First-principles data

Calculations on Cu2CaSnSSe3 (space group Cm, no. 8) with MACE-MPA-0 (machine-learned potential) yield a formation energy per atom of -0.67 eV per atom.

With GGA-PBEsol, we obtain for Ag4Si (space group Cmmm, no. 65) a formation energy per atom of 0.10 eV per atom.

With r²SCAN, we obtain for InAlS2 (space group C2/m) a formation energy per atom of -0.98 eV per atom.

With MACE-MPA-0 (machine-learned potential), we obtain for BeZn4Se5 (space group I-4, no. 82) a formation energy per atom of -0.73 eV per atom.

Calculations on Lu2TaNbSe8 (space group C2) with rev-vdW-DF2 yield a formation energy per atom of -1.07 eV per atom.

Calculations on full-Heusler TiRu2Ge with GGA-PBEsol yield a formation energy per atom of -0.72 eV per atom.

Calculations on ZrSiC2 (space group P3m1) with PET-OMAD-S (machine-learned potential) yield a formation energy per atom of 0.01 eV per atom.

Calculations on Al5P2AsBi2 (space group C2, no. 5) with HSE yield a formation energy per atom of -0.38 eV per atom.